First-principles data

## CuTi$_6$Se$_2$ (space group P$\bar{6}$2m, #189)
HSE results
formation energy: -0.6 eV/atom

## TiPtNi$_3$Si$_3$ (space group Cmm2, #35)
PET-OMat-S (machine-learned potential) results
formation energy: -0.4 eV/atom

## AlGaSSe$_2$ (space group Cc, #9)
PET-OMAD-S (machine-learned potential) results
formation energy: -0.7 eV/atom

## TaNbVO6 (space group Cm)
rSCAN results
remark: doubtful: it includes the strain energy of another functional's geometry
formation energy: -2.8 eV/atom

## AlCu$_4$Y$_5$ (space group P4/mmm, #123)
MACE-MPA-0 (machine-learned potential) results
formation energy: -0.3 eV/atom

## BaAsP2 (space group P-1)
r²SCAN results
formation energy: -0.8 eV/atom

## Au$_2$AgNa$_3$C$_6$ (space group C2/m, #12)
rev-vdW-DF2 results
remark: doubtful: it includes the strain energy of another functional's geometry
formation energy: 0.3 eV/atom

## Rb$_3$CsBr$_4$F$_4$ (space group Amm2, #38)
mBEEF results
remark: doubtful: it includes the strain energy of another functional's geometry
formation energy: -2.0 eV/atom

## Cu$_3$ZnAu$_{12}$ (space group Im$\bar{3}$m, #229)
r²SCAN results
formation energy: -0.1 eV/atom

## Cu2BiF8 (space group C2/m)
r²SCAN+D3(BJ) results
remark: doubtful: it includes the strain energy of another functional's geometry
formation energy: -2.0 eV/atom

## GaAl$_3$Pt$_2$Sr$_2$Si$_2$ (space group C2, #5)
r²SCAN results
formation energy: -0.8 eV/atom

## TiSnSSe3 (space group Pm), sheet, 1 layer
r²SCAN+D3(BJ) results
formation energy: -0.8 eV/atom

## Sr5CaAs4P2 (space group Amm2)
r²SCAN results
formation energy: -1.3 eV/atom

## Nb4RuRhAl6 (space group P-3m1)
GGA-PBEsol results
formation energy: -0.5 eV/atom

## AlFeRuTi (space group F$\bar{4}$3m, #216)
BEEF-vdW results
remark: doubtful: it includes the strain energy of another functional's geometry
formation energy: -0.6 eV/atom

## UGeTe (space group I4/mmm, #139)
HSE results
remark: doubtful: it includes the strain energy of another functional's geometry
formation energy: -0.9 eV/atom